CaHfGeO5 in C2/c
functional: DFT-r2SCAN
remark: without LO-TO splitting
highest phonon wavenumber at q = 0 (without LO–TO splitting): 870 1/cm

NbFe$_{4}$ in I4/mmm
functional: PBEsol+DMFT
largest long-lived d-shell local moment in the paramagnetic state: 2.095 μ_B
max. instantaneous d moment: 2.519 μ_B